According to LC-ωPBE, a dangling bond on Si bonded to two C and one O, near the interface between SiO2 and the underlying 3C-SiC(001) (0.7 Å into the 3C-SiC from interface 1, total charge 0, reaction: Si• + H2 → Si-H + H) (remark: one path at one site in one model; the same calculation in HSE06 missed its lab check) has a forward activation energy of 0.69 eV, a back-reaction barrier, E_b,rev of 0.14 eV and a total-energy change from initial to final state of 0.56 eV. At the r²SCAN on r²SCAN+rVV10 geometries level, a surface Rh atom (bonded to 9 Rh, and to W of the adsorbate; 0.1 Å below the adsorbate-free surface's top heavy atom) beside intact adsorbed WCl5 on uncovered (111) face of rhodium (coverage 1.01 per nm²) (remark: includes a rearrangement of the slab; may be in another magnetic state; at best metastable, as a reacted form is lower) shows a Bader effective charge of rhodium in the ground state of -0.11 e and a Bader atomic charge q(Rh) in the core-hole final state, hole charge counted of -0.21 e. At the RPBE on rescaled rev-vdW-DF2 geometries level, near-surface H migration away from the bulk at Al-terminated θ-CuAl2(001) (1.4 H atoms/nm², from its most stable site up to 2.15 Å deep to that on the surface) (remark: not checked against measurements) shows an overall activation barrier E_a (not ZPE-corrected) of 0.37 eV. At the PBEsol on HSE06 geometries level, a nearest-neighbor Ca_Hf–Cu_i pair in m-hafnia (charge +2, spin 1/2, about C1 symmetry, nucleus: Cu with 4 O at 1.80 to 1.83 Å, 1 Ca at 2.56 Å and 1 Hf at 2.60 Å, part of the defect, 3.86 Å from the atom with the most spin) shows a spin density integrated over the atom's Voronoi cell of 0.003 electrons. At the RPBE + harmonic transition-state theory on rescaled rev-vdW-DF2 geometries and vibrations level, outward H diffusion at RuAl(110) (Al/Ru termination) (1.3 H atoms/nm², from its most stable site 2.15 to 4.3 Å deep to that up to 2.15 Å deep, no tunneling) (remark: not checked against measurements) shows a common logarithm of the first-order rate constant (s⁻¹) at 200 °C of 11.3, a common logarithm of the first-order rate constant (s⁻¹) at 300 °C of 11.6 and a common logarithm of the first-order rate constant (s⁻¹) at 400 °C of 11.9. According to LAK on r²SCAN geometries, a Zn atom (neighbours O at 1.95, 1.97 and 2.00 Å; H at 1.64 Å; nearest metal Zn at 3.12 Å; 1.64 Å from the defect) at two interstitial H from a split H2 (charge 0; as one H on metal and a hydroxyl; the metals nearest to either H are Zn at 1.6 Å, Zn at 1.9 Å, Ga at 2.3 Å, Zn at 2.5 Å and In at 2.7 Å) in amorphous In-Ga-Zn oxide (In:Ga:Zn = 3:1:2) (remark: such values missed their lab check; a learned potential made the glass; includes a lasting rearrangement of the glass; the sign means little, as η is near 1) has a ⁶⁷Zn quadrupolar coupling constant C_Q of 19.1 MHz and an electric-field-gradient (EFG) asymmetry η of 0.84. According to HSE06, B on Si's site next to Ga on Si's site in 4H-SiC (space group P63mc) (4H polytype, charge -1, spin 1/2, on the hexagonal site of Si and the hexagonal site of Si, about C1 symmetry, nucleus: Si with 4 C at 1.89 to 1.90 Å, 1.89 Å from the atom with the most spin) (remark: the isotropic part lacks core polarization) has a ²⁹Si HFC A_xx (principal value of smallest magnitude) of 21.6 MHz, an intermediate-magnitude principal value of the ²⁹Si hyperfine tensor of 25.3 MHz and a largest-magnitude principal component of A(²⁹Si) of 26.6 MHz. At the HISS + one-dimensional multiphonon theory with HSE06 coupling level, Cr_Hf in ordered Hf0.5Zr0.5O2 (space group #7) (net spin 2 μB at charge 0 and 3 μB at charge -1) (remark: the host also self-traps holes; near or past the s-wave limit, so it only shows fast capture; depends on where the coupling is taken; such values missed their lab check badly, and real capture can be far faster) shows a σ_p(T = 300 K) for direct multiphonon capture of a hole at a defect of charge -1 of 1.7e-14 cm². At the r²SCAN+rVV10 level, the reaction SiH2(NEt2)2 → SiH2(NEt2)* + NEt2* (dissociative adsorption) on bare siloxane-terminated α-quartz SiO2(0001) (1.44 nm² cell) (remark: the saddle may be that of another motion) shows a μ_z(TS) − μ_z(initial surface) per cell with z pointing out of the surface of 0.58 e Å. According to r2SCAN, Si_Ga substitutional defect at a 90° Shockley partial with P core in gallium phosphide (space group #216) (Burgers vector 1/6⟨112⟩, line along ⟨110⟩, glide plane (111), core structure: glide set, with the double-period reconstruction, one defect per 15.4 Å of line) (remark: not checked against measurements; includes the potential of a charged line, which depends on the cell) has a (+1/-1) transition level above the bulk valence band maximum for the defect at the dislocation core of 0.75 eV and a (-1/-2) transition level above the bulk valence band maximum for the defect at the dislocation core of 0.90 eV. According to harmonic transition-state theory on rev-vdW-DF2, the reaction Ru(cod)(CO)3* → Ru(CO)3* + cod* on Ru(0001) precovered with 10.1 H per nm² (1.59 nm² cell, cod: 1,5-cyclooctadiene) (remark: this method missed its lab check on clean surfaces' barriers; a bond is so stretched that an adsorbate may be little more than its pieces; a ligand is bound by another atom than usual; the search may have missed a lower arrangement of the layer; only an estimate, as no saddle converged; may be too fast, as any rise to the separated fragments isn't counted) has a 200 °C forward rate constant, log10(k/s⁻¹) of -12.9, a 300 °C forward rate constant, log10(k/s⁻¹) of -8.1 and a 400 °C forward rate constant, log10(k/s⁻¹) of -4.7. At the r²SCAN+rVV10//rev-vdW-DF2 level, the reaction MoO2(acac)2* + O* → MoO2(acac)* + CH3C(O)2CHC(CH3)O* on Mo(321) precovered with 7.8 O per nm² (1.67 nm² cell, acac: acetylacetonate) (remark: the same calculation in rev-vdW-DF2 missed its lab check on clean surfaces' barriers; the clean surface was searched harder than the layer; only an estimate, as no saddle converged; it binds differently on the clean surface; the clean surface's cell may differ in width; the clean surface's value is doubtful) shows a change in transition-state energy from the clean surface, with both energies relative to the gas of 4.55 eV. According to B3LYP-D4/C-PCM, hydrolytic cleavage of the gallium–oxygen bond of the Ga2O3 model compound Ga(OH)2(H2O)-OGa(OH)2(H2O) by H3O⁺ in aqueous acid (3 further explicit waters, etchant at 1 mol/L, hydrolysis) (remark: this method missed its lab check; the metal has fewer neighbors than in many solids, so may react far more easily than its film; the metal may hold too few waters; ωB97M-V's barriers on metals are below measured ones; forms with a further bridge, which can be much lower, were left out) has a Gibbs free energy rise ΔG (25 °C, between the two barrier-defining points of ωB97M-V) of 31.5 kJ mol⁻¹. According to LC-ωPBE-D3(BJ)/SMD//B3LYP-D4, the oxidation of the Si–Ge bond in SiH(GeH3)(OH)-GeH3 (a cluster model of SiGe) by aqueous H2O2 in the presence of HF (3 further explicit waters, etchant at 1 mol/L, its parts already together, multistep oxidation) (remark: this method missed its lab check; ωB97M-V's barriers for Ge and SiGe are far above those from measured etch rates) has a Gibbs free energy of activation ΔG‡ at 25 °C for the greatest climb from the reactants or any previously reached minimum of 105.7 kJ mol⁻¹ and a log10 k (Eyring, per bond, k in s⁻¹, 25 °C, 1 M preassociated etchant) of -5.7. According to r²SCAN on PBEsol geometries, randomly placed Br atoms on Ir sites in Ir (space group Fm-3m) (2.9 per 100 lattice sites) has an approximate relative contribution of iridium to the PDOS at E_F of 99 % and an approximate relative contribution of bromine to the PDOS at E_F of 1 %. According to PBE0-D3(BJ)/SMD//B3LYP-D4, the wet-etch step in which aqueous OH⁻ breaks the Mo-O bond of the MoO3 cluster model MoO2(OH)-OMoO2OH (6 further explicit waters, etchant at 1 mol/L, hydrolysis) (remark: this method missed its lab check; the change with temperature is unreliable; the metal has fewer neighbors than in many solids, so may react far more easily than its film; the metal may hold too few waters; ωB97M-V's barriers on metals are below measured ones; forms with a further bridge, which can be much lower, were left out) has a per-bond log10 TST rate (rate in s⁻¹) for 1 M etchant at T = 80 °C of 9.5. According to rev-vdW-DF2, atomic F adsorbed on Si-terminated PtSi(011) (axes b < a < c) precovered with 12.7 Pt per nm² (1.58 nm² cell) (remark: the surface itself rearranges; the layer has a lower arrangement that the search missed; the layer is metastable) has a net charge of the adsorbed species by Bader analysis of -0.85 e, a change in surface work function after adsorption of 0.16 eV and a highest-frequency harmonic mode of the adsorbate of 634 cm^-1. At the r2SCAN level, an O atom (bonded to 2 Ga and 1 Zn; to 2 Ga without the defect; 3.38 Å from the defect) at an O vacancy (charge +2; the missing O was bonded to 2 Ga and 1 Zn; nearest metals Ga at 2.0 Å, Ga at 2.4 Å, Zn at 2.9 Å, Ga at 3.0 Å and Zn at 3.7 Å) in amorphous Ga-Zn-O with Ga:Zn = 2:1 (remark: such values missed their lab check; a learned potential made the glass; includes a lasting rearrangement of the glass) shows a NQCC C_Q for ¹⁷O of 4.07 MHz and an electric-field-gradient (EFG) asymmetry η of 0.11. According to HSE06, Cr_Al in α-aluminum oxide (space group #167) (charge -1, spin 2, about C1 symmetry, nucleus: O with 3 Al at 1.79 to 1.91 Å and 1 Cr at 2.04 Å, 2.04 Å from the atom with the most spin) has an integrated p spin density inside the atomic PAW sphere of 0.024 electrons. At the rev-vdW-DF2 level, AlMe2(OiPr) adsorbed on bare θ-TaN(0001), ending in Ta (coverage 1.12 per nm², intact) (remark: the surface is metastable, as it has a lower form; at best metastable, as a reacted form is lower in r2SCAN+rVV10) shows a shortest bond from adsorbate O to surface Ta of 2.07 Å. According to HSE06 on r²SCAN geometries, an O atom (bonded to 1 In and 3 Zn at 1.99 to 2.17 Å) in In-Ga-Zn oxide (amorphous, 5:1:6 metal atomic ratio) (defect-free, quenched sample 6) (remark: such values missed their lab check; a learned potential made the glass) has a NQCC C_Q for ¹⁷O of -5.37 MHz. According to LAK with a full core hole on r²SCAN geometries, an O atom (neighbours Zn at 2.02 Å (which has 5 O), Zn at 2.06 Å (4 O), In at 2.17 Å (5 O), In at 2.22 Å (6 O)) in low-density non-crystalline InGaZnO4 (mass density 5.53 g/cm³) (defect-free, quenched sample 6, 1 eV broadening, energy scale calibrated to ZnO's measured peak) (remark: such values missed their lab check; a learned potential made the glass) has a photon energy at which the O K-edge absorption cross section first reaches 0.25 Mb of 531.75 eV, a normalized first moment of the O K-edge XAS spectrum over 528–548 eV of 538.05 eV, a 1st peak energy in O K-XANES (of 3 peaks) of 534.3 eV, an O K-edge XAS peak position (peak 2 of 3) of 538.1 eV and an O K-edge XAS peak energy E_peak (3rd of 3) of 541.7 eV. At the ωB97M-V/C-PCM//B3LYP-D4 level, the aqueous cleavage of the B-O bond of BF2-OSi(OH)3 (a cluster model of borosilicate glass) by HO2⁻ (keeping its O-O bond) (3 further explicit waters, etchant at 1 mol/L, associative path) (remark: this method missed its lab check; the change with temperature is unreliable; rough, as its top isn't a saddle) shows a per-bond log10 TST rate (rate in s⁻¹) for 1 M etchant at T = 80 °C of -3.8. According to HISS, B_Si in disilicon dinitride oxide (space group #36) (net spin 1 μB at charge 0 and 0 μB at charge -1) (remark: such values missed their lab check) has a vertical transition energy for radiative electron capture, initial charge state 0 of 4.61 eV, a Franck-Condon photoionization energy for electron release from charge -1 of 6.96 eV, a photon energy of vertical emission on hole capture at charge -1, if radiative of 0.47 eV and a vertical absorption energy for exciting a valence band electron to the defect at charge 0 of 2.82 eV.